[rVV10] rhombohedral Na₂ScO₆Cl (R3̄): elastic Debye temperature = 680.9 K